* MgGe₂Te₄ (space group R3̄m, No. 166), spin-unpolarized: r2SCAN+rVV10 crystallographic density D_x 5.88 g/cc, cohesive energy 3.09 eV atom⁻¹, Fermi-level density of states 0.349 per eV per atom